Relaxed structures from a DFT study of the reaction Ir(hfac)(CO)2* → Ir(CF3C(O)CC(CF3)O)(CO)2* + H* on Ir(111) precovered with 5.6 NH per nm²

They can include metastable forms and reference structures, such as a clean host or a free molecule. Learned potentials proposed many of the starting structures, and made any amorphous part.

A slab (H9Ir150N9), relaxed in rev-vdW-DF2 with the first 100 atoms held:
168
Lattice="13.643 0 0 -6.8215 11.8152 0 0 0 30" pbc="T T F"
Ir 1.364 0.788 6
Ir 4.093 0.788 6
Ir 6.821 0.788 6
Ir 9.55 0.788 6
Ir 12.279 0.788 6
Ir 0 3.151 6
Ir 2.729 3.151 6
Ir 5.457 3.151 6
Ir 8.186 3.151 6
Ir 10.914 3.151 6
Ir -1.364 5.514 6
Ir 1.364 5.514 6
Ir 4.093 5.514 6
Ir 6.822 5.514 6
Ir 9.55 5.514 6
Ir -2.729 7.877 6
Ir 0 7.877 6
Ir 2.729 7.877 6
Ir 5.457 7.877 6
Ir 8.186 7.877 6
Ir -4.093 10.24 6
Ir -1.364 10.24 6
Ir 1.364 10.24 6
Ir 4.093 10.24 6
Ir 6.822 10.24 6
Ir 0 0 8.228
Ir 2.729 0 8.228
Ir 5.457 0 8.228
Ir 8.186 0 8.228
Ir 10.914 0 8.228
Ir -1.364 2.363 8.228
Ir 1.364 2.363 8.228
Ir 4.093 2.363 8.228
Ir 6.822 2.363 8.228
Ir 9.55 2.363 8.228
Ir -2.729 4.726 8.228
Ir 0 4.726 8.228
Ir 2.729 4.726 8.228
Ir 5.457 4.726 8.228
Ir 8.186 4.726 8.228
Ir -4.093 7.089 8.228
Ir -1.364 7.089 8.228
Ir 1.364 7.089 8.228
Ir 4.093 7.089 8.228
Ir 6.821 7.089 8.228
Ir -5.457 9.452 8.228
Ir -2.729 9.452 8.228
Ir 0 9.452 8.228
Ir 2.729 9.452 8.228
Ir 5.457 9.452 8.228
Ir 0 1.575 10.456
Ir 2.729 1.575 10.456
Ir 5.457 1.575 10.456
Ir 8.186 1.575 10.456
Ir 10.914 1.575 10.456
Ir -1.364 3.938 10.456
Ir 1.364 3.938 10.456
Ir 4.093 3.938 10.456
Ir 6.822 3.938 10.456
Ir 9.55 3.938 10.456
Ir -2.729 6.301 10.456
Ir 0 6.301 10.456
Ir 2.729 6.301 10.456
Ir 5.457 6.301 10.456
Ir 8.186 6.301 10.456
Ir -4.093 8.665 10.456
Ir -1.364 8.665 10.456
Ir 1.364 8.665 10.456
Ir 4.093 8.665 10.456
Ir 6.821 8.665 10.456
Ir -5.457 11.027 10.456
Ir -2.729 11.027 10.456
Ir 0 11.027 10.456
Ir 2.729 11.027 10.456
Ir 5.457 11.027 10.456
Ir 1.364 0.788 12.684
Ir 4.093 0.788 12.684
Ir 6.821 0.788 12.684
Ir 9.55 0.788 12.684
Ir 12.279 0.788 12.684
Ir 0 3.151 12.684
Ir 2.729 3.151 12.684
Ir 5.457 3.151 12.684
Ir 8.186 3.151 12.684
Ir 10.914 3.151 12.684
Ir -1.364 5.514 12.684
Ir 1.364 5.514 12.684
Ir 4.093 5.514 12.684
Ir 6.822 5.514 12.684
Ir 9.55 5.514 12.684
Ir -2.729 7.877 12.684
Ir 0 7.877 12.684
Ir 2.729 7.877 12.684
Ir 5.457 7.877 12.684
Ir 8.186 7.877 12.684
Ir -4.093 10.24 12.684
Ir -1.364 10.24 12.684
Ir 1.364 10.24 12.684
Ir 4.093 10.24 12.684
Ir 6.822 10.24 12.684
Ir 12.27 2.349 14.909
Ir 1.351 2.351 14.886
Ir 4.104 2.36 14.889
Ir 6.826 2.356 14.917
Ir 9.55 2.374 14.895
Ir -0.007 4.725 14.877
Ir 2.729 4.729 14.88
Ir 5.47 4.725 14.893
Ir 8.185 4.74 14.908
Ir 10.897 4.726 14.914
Ir -4.09 7.105 14.917
Ir -1.37 7.085 14.904
Ir 1.367 7.115 14.919
Ir 4.093 7.096 14.895
Ir 6.831 7.09 14.899
Ir -5.457 9.457 14.896
Ir -2.733 9.453 14.939
Ir -0.004 9.458 14.885
Ir 2.724 9.465 14.882
Ir 5.461 9.455 14.92
Ir -6.815 11.811 14.871
Ir -4.096 11.803 14.909
Ir -1.369 11.811 14.891
Ir 4.096 11.807 14.918
Ir 1.352 11.809 14.956
Ir 5.423 1.609 17.108
Ir 10.949 1.625 17.134
Ir 2.723 1.671 17.054
Ir -1.325 3.917 17.068
Ir 1.374 3.943 17.073
Ir 4.094 3.946 17.066
Ir 6.75 3.971 17.145
Ir 0.001 6.249 17.064
Ir 2.724 6.244 17.072
Ir 5.418 6.259 17.074
Ir -1.352 8.582 17.119
Ir 4.141 8.62 17.118
Ir 6.754 8.636 17.142
Ir 5.518 11.015 17.101
Ir -0.006 1.643 17.157
Ir 8.183 1.559 17.234
Ir 9.603 3.949 17.242
Ir -2.653 6.318 17.154
Ir 1.396 8.573 17.244
Ir 2.762 11.007 17.213
Ir -5.466 11.109 17.242
Ir -2.737 11.073 17.204
Ir 8.14 6.296 17.253
Ir -4.06 8.683 17.289
Ir -0.018 11.047 17.264
N 13.567 0.09 18.441
N 9.645 0.797 18.431
N 8.095 3.195 18.406
N 9.651 5.561 18.426
N 8.083 7.916 18.437
N -0.049 9.362 18.416
N 2.849 9.374 18.428
N 5.425 0.132 18.452
N -4.085 10.315 18.475
H 8.089 3.207 19.431
H -0.056 9.338 19.442
H 5.394 0.148 19.477
H 13.555 0.117 19.465
H 9.639 0.81 19.456
H 9.655 5.553 19.451
H 8.065 7.913 19.462
H 2.873 9.344 19.453
H -4.063 10.347 19.501
